First-principles data

Task: estimate the r2SCAN meta-GGA result for $\mathrm{Al_{Cd}}^{0}$ in sodalite-type Cd$_{4}$Al$_{6}$O$_{12}$S (46-atom supercell, referenced to the pure elements).
Answer: formation enthalpy -1.37 eV

Task: estimate the HSE06 hybrid DFT result for the (010) MgLa$_{2}$RhO$_{6}$ surface (P2$_{1}$/c) (11.2 Å thick) (remark: doubtful: this k-mesh is coarse for a metal).
Answer: electron affinity (EA) 4.74 eV

Q: What does optB86b-vdW give for $\mathrm{V_{Pd}}^{0}$ (site 4 of 4) in Hf$_{2}$Pd$_{9}$Bi (P4/mmm) (24-atom supercell, referenced to the pure elements) (remark: doubtful: it includes the strain energy of another functional's geometry)?
A: The formation enthalpy is 1.64 eV.

Task: estimate the DFT-LDA result for Sn$_{3}$GeSe$_{4}$S$_{4}$ (P1) (remark: doubtful: it includes the strain energy of another functional's geometry).
Answer: formation energy referenced to the Pc phases of GeSeS and SnSeS -0.134 meV per atom

Q: What does WC give for $\mathrm{Cu_{Al}}$ in CsCl-type ruthenium aluminide (1 out of 16)?
A: The DOS within ~0.4 eV of E$_{F}$ is 0.816 states/eV per atom.

Q: What does MACE-MPA-0 (machine-learned potential) give for $\mathrm{V_{Ti}}^{0}$ in TiHfCN (P4/mmm) (32-atom supercell, referenced to the pure elements) (remark: doubtful: the cell's symmetry or starting geometry may have kept it from a lower structure)?
A: The formation enthalpy is 5.28 eV.

Q: What does PET-OMat-S (machine-learned potential) give for the (001) surface of CrIr2 (Cmcm) (6.4 Å film)?
A: The specific surface energy is 2.49 J/m2.

Q: What does MACE-MPA-0 (machine-learned potential) give for the (001) Au$_{6}$Cu$_{5}$ surface (Immm) (11.8 Å thick)?
A: The specific surface energy is 0.93 J/m2.